DFT results

r2SCAN meta-GGA predicts that trigonal GaSnSbO6 [P-31c, trigonal] has an energy above hull of 50 meV/atom, a cohesive energy of 4.63 eV/atom, a density of 6.80 g/cm³ and a formation energy with spin-orbit coupling of -1.764 eV/atom.